Computed values

Task: estimate the r2SCAN on HSE06 geometries result for the (Sn_Ga–F_i) defect complex in wurtzite GaN [P63mc] (charge +1, spin 1/2, about C1 symmetry, nucleus: Ga with 4 N at 1.95 to 1.96 Å, 2.68 Å from the atom with the most spin) (remark: the isotropic part lacks core polarization; in a test radical the isotropic part was over 25% off the all-electron value).
Answer: isotropic hf interaction constant a of ⁶⁹Ga -28.4 MHz and b(⁶⁹Ga) (axial hf term, A∥ = a + 2b) 0.65 MHz

Task: estimate the PBEsol on HSE06 geometries result for the (Zn_Ga–Li_i) defect complex in β-Ga2O3 [C2/m] (charge +2, spin 1, on the Ga site with 4 O at a mean 1.84 Å, about Cs symmetry, nucleus: Ga with 4 O at 1.82 to 1.86 Å, 3.25 Å from the atom with the most spin, mean of 2 alike) (remark: the isotropic part lacks core polarization).
Answer: isotropic hf interaction constant a of ⁶⁹Ga -12.5 MHz and b(⁶⁹Ga) (axial hf term, A∥ = a + 2b) 0.37 MHz